DFT results

Formula & Space group & System & Functional & Remark & Result \\
\hline
amorphous mixed oxide of indium, gallium and zinc in the atomic proportions 10:1:1 & - & In atom (bonded to 5 O; 3.32 Å from the defect) at interstitial H (charge -1; as H on metal; nearest metals In at 1.8 Å, In at 1.8 Å, In at 3.2 Å, In at 3.3 Å and In at 3.5 Å) & DFT-r2SCAN & not checked against measurements; a learned potential made the glass; usually not the lowest form at this charge; includes a lasting rearrangement of the glass; without the cell's charged background, about 0.2 eV higher per unit of positive charge; with the core hole its sign may differ & In 1s binding energy shift in the initial-state approximation, relative to the In mean in the pristine film -0.01 eV; initial-state In 1s core-level binding energy shift relative to the same atom in the defect-free structure -0.15 eV \\
wurtzite Al$_{0.75}$Sc$_{0.25}$N with substitutional Hf (2.08% of cations) and substitutional C (2.08% of anions) & - & cell and ions relaxed to zero stress, single Al$_{35}$Sc$_{12}$HfCN$_{47}$ SQS cell & r2SCAN+rVV10 & - & mean q$_B$(Al) 2.49 e; mean q$_B$(Sc) 1.89 e; mean q$_B$(Hf) 2.20 e; mean q$_B$(N) -2.33 e; mean q$_B$(C) -2.75 e \\
a-InGaZnO$_4$ cooled at a rate of 3 × 10¹² K/s & - & In atom (bonded to 5 O; to 6 O without the defect; 3.98 Å from the defect) at an O vacancy holding one H (charge +1; as H on metal; the missing O was bonded to 2 Ga and 1 Zn; nearest metals Ga at 1.8 Å, Ga at 2.0 Å, Zn at 2.7 Å, Zn at 2.9 Å and Zn at 3.2 Å) & HSE06 on r2SCAN geometries & such values missed their lab check, which had only other elements; a learned potential made the glass & C_Q(¹¹⁵In) -437 MHz \\
pristine Co(0001) & - & reaction MoO2Cl2 → MoO2Cl* + Cl* at a full inhibitor layer of 3-hexyne (bound by hexyne → C6H9* + ½ H2; 3.4 per nm²), less one molecule per cell,, supercell area 1.47 nm², p$_{gas}$ = 10 Pa & transition-state theory on r2SCAN+rVV10 & not checked against measurements; from a constrained structure, not a true saddle; the reference layer relaxed to a lower form; with estimated vibrations & Arrhenius activation energy at 400 °C, relative to the adsorbed state 0.02 eV; log10 of the prefactor of the reaction from the adsorbed state in s⁻¹ at 400 °C 13.2; log10 of the surface reaction rate constant relative to the adsorbed state, k in s⁻¹, T = 400 °C 13.1; lg(k$_{rev}$/s⁻¹), T = 400 °C 12.6; base-10 logarithm of the per-site forward rate in s⁻¹ at 400 °C, assuming no reverse reaction 4.2 \\
Cl* + HI* → I* + HCl* on Ru(0001) & - & - & rev-vdW-DF2 & this method missed its lab check; a lower minimum lies just before the saddle & ΔE‡ from the separately adsorbed reactants 0.04 eV \\
gas-phase reaction PtF5 → PtF4 + F & - & - & a collision-limit estimate on ωB97M(2)//PBE0-D3(BJ) with Lindemann falloff & not checked against measurements; spin-orbit coupling is treated only roughly & upper-limit log10 k (k in s⁻¹) at 300 °C with 100 Pa of N$_2$ as bath gas 1.8 \\
the gas-phase dissociative ionization e⁻ + Mg(vinyl)Cl → MgCl + C2H3⁺ + 2 e⁻ & - & - & B2GP-PLYP-D3(BJ)//ωB97X-D3(BJ) & not checked against measurements & thermodynamic energy threshold E$_{thr}$ at 0 K 11.57 eV \\
TaSi2 & P6222 & C on Si's site & DFT-r2SCAN & - & relaxation volume V$_{rel}$ calculated with a supercell of 243 lattice sites -6.7 Å3; d$_{min}$(defect–Ta) 2.41 angstrom; displacement of the C defect atom from its site center 0.13 angstrom; Bader charge of the C defect atom -1.21 e \\
H interstitial near where Al$_2$O$_3$ meets the (0001) face of GaN & - & Ga-face (0001) GaN/amorphous Al$_2$O$_3$ interface 1, 3.7 Å on the a-Al$_2$O$_3$ side, bonded to 1 O in charge state +1, to 1 Al in charge state -1 & TASK & one site in one model; one charge is only metastable; its depth differs with its charge; the same calculation in HSE06 missed its lab check & trap energy E$_T$ − E$_V$ for the +1/0 transition, with respect to the GaN valence band 4.39 eV \\
AlSiSr & P-6m2 & - & r2SCAN + Boltzmann transport with electron-phonon scattering & this method missed its lab check on Hall coefficients for a constant mean free path; the functionals disagree on the Hall coefficient's sign & initial slope dρ_H/dB of the ordinary Hall resistivity for B ∥ a at 295 K (negative if electron-like) 2.25 ×10⁻¹⁰ m³/C; low-field ordinary Hall coeff. (295 K, B ∥ c, n-type negative) -2.11 ×10⁻¹⁰ m³/C; direction-averaged initial slope dρ_H/dB of the ordinary Hall resistivity at 295 K (negative if electron-like) 0.795 ×10⁻¹⁰ m³/C; phonon-limited Hall mobility at 295 K from direction-averaged transport coefficients 1.6 cm²/(V s) \\
W/WO$_2$/W sandwich with bcc (110) leads and ~7 Å of melt-quenched WO$_2$ & - & lowest total energy among 3 small samples, stack order bottom → top, close-packed rows aligned parallel & PBEsol + Landauer transport & the same calculation in r2SCAN missed its lab check on sharp joins of pure metals; a learned potential made the glass; the film has reacted with the leads & spin-up specific resistance 16.6 fΩ m²; spin-down resistance-area product 14.4 fΩ m² \\
wurtzite zinc oxide & - & nitrogen interstitial defect, overall spin moment 1 μB when the defect charge is +2, 2 μB when it is +1, metastable arrangement when it is +2 & DD-r2SCAN + one-dimensional multiphonon theory with HSE06 coupling & one charge is never the lowest (negative U); from an extrapolated curve; other routes probably dominate; such values missed their lab check badly, and real capture can be far faster & direct MPE electron capture cross section at 300 K (initial charge +2) 1.6e-20 cm² \\
one Al atom on free-standing pristine graphene & - & where it lands, in a periodic sheet of 72 atoms & r2SCAN+rVV10 & - & work function on the side with the atom 3.46 eV \\
Pt2Al3 & P-3m1 & - & r2SCAN with spin–orbit coupling & not checked against measurements & a-axis ρ₀λ figure of merit in the constant-mean-free-path approximation 14.6 ×10⁻¹⁶ Ω m²; c-axis ρ₀λ figure of merit in the constant-mean-free-path approximation 31.4 ×10⁻¹⁶ Ω m²; product of bulk resistivity and electron mean free path, averaged over current directions, with constant mean free path 17.8 ×10⁻¹⁶ Ω m² \\
one H2 molecule on free-standing graphene with a six-atom hole (one ring) whose 6 rim atoms are replaced by N & - & - & HSE06-D3(BJ) on r2SCAN+rVV10 geometries & r2SCAN+rVV10 missed its lab check on the few such cases measured; one such state, which may not be the lowest & energy relative to the free gas (dissociated and chemisorbed) -1.85 eV \\
adsorbed CH$_3$ on Mo(110) with preadsorbed CH$_2$CHCH$_2$ at 2.7 per nm² & - & slab area 1.12 × 10⁻¹⁴ cm² per cell & rev-vdW-DF2 & this method missed its lab check on clean surfaces & chemisorption or physisorption energy (negative if bound) -2.44 eV; change in adsorption energy relative to the clean surface (positive = weaker binding) 0.25 eV \\